With DFT-r2SCAN, we obtain for an O atom (bonded to 1 In and 2 Ga; 3.46 Å from the defect) at interstitial H (charge +1; as a hydroxyl; nearest metals Zn at 2.4 Å, In at 2.5 Å, Zn at 2.8 Å, Zn at 2.9 Å and Ga at 3.2 Å) in amorphous InGaZnO4 of low density (4.75 g/cm³) (remark: not checked against measurements; a learned potential made the glass; includes a lasting rearrangement of the glass; without the cell's charged background, about 0.2 eV higher per unit of positive charge; with the core hole its sign may differ) an initial-state ΔBE(O 1s) vs. the O mean in the defect-free film of -0.02 eV and an initial-state O 1s core-level shift (CLS) from the same atom's binding energy in the pristine structure of -0.19 eV.